[r2SCAN+rVV10] tetragonal InRbTe2 (110) (I4/mcm) (remark: about 2.2 eV more on a face of like energy): electron affinity at the semilocal level = 1.90 eV, depth of the valence band maximum below the vacuum level in semilocal DFT = 3.31 eV
[r²SCAN] fcc Ti, spin-unpolarized: formation energy per atom = 0.1 eV per atom
[the study of a defect (r2SCAN, against HSE06's band edges, with one trapped carrier's self-interaction removed)] orthorhombic Be2CdSe3 (Fdd2), P_Se: E_form (mid-gap Fermi level, growth conditions favoring the defect) = 0.30 eV, defect formation energy E_f (most stable site, E_F at mid-gap, growth conditions favoring the defect) = 0.26 eV
[r²SCAN] orthorhombic ordered MnNiGe0.5Si0.5 (Pmc21): K_0 = 140 GPa
[r²SCAN] monoclinic Mo4Y2O15 (P21/c): net magnetic moment μ = 0.0 μ_B/atom
[r²SCAN] cubic MgY3O (Pm-3m): K_0 = 74 GPa
[r²SCAN] Tm3RuZn2 (P-3m1) (remark: 4f moments left out): net magnetic moment μ = 0.0 μ_B/atom
[r2SCAN+U] Pb2MnTeO6 (C2/m): density = 8.63 g/cc, decomposition energy ΔE_d (compound minus competing phases) = 9 meV/atom; vs experiment: Pb2MnTeO6 (cubic, Fm-3m): density = 8.643 g/cm³ (single crystal, X-ray density)
[r²SCAN] Hf2Bi (I4/mmm), (001) surface: E_ads(H) from r2SCAN = -0.04 eV, E_ads(N) from r2SCAN = -0.57 eV, E_ads(H) − E_ads(N) (r2SCAN) = 0.53 eV
[r²SCAN] triclinic AgCaF5 (P-1): density = 3.56 g/cc, decomposition energy ΔE_d (compound minus competing phases) = 77 meV/atom, cohesive energy = 3.77 eV per atom
[r²SCAN] Li4Zr3O8 (P2/c): K_0 = 113 GPa
[HSE] tetragonal ordered Mg0.5Cd0.5Se (P-4m2): calculated band gap E_g = 2.5 eV
[r2SCAN+rVV10] monoclinic ThTl2Te3 (P21/m): density = 7.60 g/cc, decomposition energy ΔE_d (compound minus competing phases) = 19 meV/atom, cohesive energy = 4.00 eV per atom
[GGA-PBEsol] orthorhombic InCu2Th2 (Cmmm): density = 10.60 g/cc, decomposition energy ΔE_d (compound minus competing phases) = -28 meV/atom, Fermi-level density of states = 0.89 per eV per atom
[r2SCAN+rVV10] hexagonal SnHf3 (0001) (P63/mmc): surface energy = 1.8 J m-2
[r²SCAN] tetragonal Zn5Nb (P4/mmm): net magnetic moment μ = 0.0 μ_B/atom